Calculated properties

fcc Cu Σ3(111)[1-10] symmetrical tilt grain boundary with Ga solute, solute coverage of one atom per 0.66 nm² by r²SCAN (remark: this method missed its lab check) -> impurity segregation energy from substitutional solution in bulk copper, energetically most favourable site (negative if bound) 0.00 eV